- Sc$_4$GaSnC$_2$ (space group P$\bar{6}$m2): DFT (r2SCAN) Sc–C nearest-neighbor distance 2.26 Å, Sc–Ga nearest-neighbor distance 3.03 Å, Sc–Sn nearest-neighbor distance 3.20 Å
- Sb17S27 (space group P1): r²SCAN+rVV10 Sb–S nearest-neighbor distance 2.40 Å
- monoclinic penkvilksite (Na$_2$TiSi$_4$O$_{11}$·2H$_2$O): DFT (r2SCAN) H–O nearest-neighbor distance 0.97 Å, Si–O nearest-neighbor distance 1.60 Å, Ti–O nearest-neighbor distance 1.93 Å, Na–O nearest-neighbor distance 2.29 Å
- Ti$_2$NiPd (space group Pmm2): DFT (r2SCAN) Ti–Pd nearest-neighbor distance 2.63 Å, Ti–Ni nearest-neighbor distance 2.65 Å